Computed values

δ-WN [P-6m2], (11-20) surface, 7.2 Å film | GGA-PBE | mean distance to the nearest neighbour 2.143 Å | distance between the film's outermost nuclei 5.605 Å | shortest distance between two atoms 2.105 Å
monoclinic ZrSnSe4 [#10], free-standing 2D crystal, layer number N = 1 | PBE+D3(BJ) | mean distance to the nearest neighbour 2.699 Å | height between the outermost atoms 3.227 Å | lattice constant a 3.722 Å | lattice constant b 6.702 Å
orthorhombic InSe (0 0 1) [#58], 8.3 Å thick layer | GGA-PBEsol | mean distance to the nearest neighbour 2.654 Å | distance between the film's outermost nuclei 10.79 Å | shortest distance between two atoms 2.654 Å
TlInS2-III (11-20), 9.6 Å thick layer | GGA-PBEsol | mean distance to the nearest neighbour 2.637 Å | distance between the film's outermost nuclei 8.053 Å | shortest distance between two atoms 2.442 Å
rhombohedral BiSbBr6 [#146], free-standing 2D crystal, N = 3 layers | PBE+D3(BJ) | mean distance to the nearest neighbour 2.835 Å | height between the outermost atoms 16.11 Å | mean spacing of the layers 6.393 Å
tetragonal ordered In0.2Al0.8 (1 1 0) [#139], 6.3 Å thick layer | GGA-PBE | mean distance to the nearest neighbour 2.904 Å | distance between the film's outermost nuclei 5.163 Å | shortest distance between two atoms 2.822 Å
InGa2As3 [Imm2], (100) surface, 6.1 Å film | GGA-PBEsol | mean distance to the nearest neighbour 2.486 Å | distance between the film's outermost nuclei 4.728 Å | shortest distance between two atoms 2.438 Å
tetragonal CoRuAl2 (1 1 0) [#123], 6.2 Å thick layer | GGA-PBEsol | mean distance to the nearest neighbour 2.473 Å | distance between the film's outermost nuclei 4.155 Å | shortest distance between two atoms 2.399 Å
cubic MoNiSi (1 1 0) [#216], 5.9 Å thick layer | GGA-PBE | mean distance to the nearest neighbour 2.378 Å | distance between the film's outermost nuclei 4.055 Å | shortest distance between two atoms 2.328 Å
TiGeO4 [Imm2], (100) surface, 7.4 Å film | GGA-PBEsol | mean distance to the nearest neighbour 1.735 Å | distance between the film's outermost nuclei 5.932 Å | shortest distance between two atoms 1.717 Å
orthorhombic V2RuCoSi2 (1 0 0) [#31], 3.7 Å thick layer | GGA-PBE | mean distance to the nearest neighbour 2.327 Å | distance between the film's outermost nuclei 2.652 Å | shortest distance between two atoms 2.286 Å
tetragonal ordered InP0.5As0.5 (1 1 0) [#122], 12.9 Å thick layer | GGA-PBE | mean distance to the nearest neighbour 2.590 Å | distance between the film's outermost nuclei 11.32 Å | shortest distance between two atoms 2.543 Å
tetragonal Mo5As4 (1 1 0) [#87], 20.5 Å thick layer | GGA-PBE | mean distance to the nearest neighbour 2.537 Å | distance between the film's outermost nuclei 18.56 Å | shortest distance between two atoms 2.483 Å
Lu2Pd2In [P4/mbm], (100) surface, 3.8 Å film | GGA-PBEsol | mean distance to the nearest neighbour 2.700 Å | distance between the film's outermost nuclei 2.417 Å | shortest distance between two atoms 2.693 Å
C40 NbSi2 (0001), 6.6 Å thick layer | GGA-PBE | mean distance to the nearest neighbour 2.594 Å | distance between the film's outermost nuclei 4.482 Å | shortest distance between two atoms 2.569 Å
α-SnS [Pnma], (110) surface, 7.6 Å film | GGA-PBE | mean distance to the nearest neighbour 2.597 Å | distance between the film's outermost nuclei 6.481 Å | shortest distance between two atoms 2.547 Å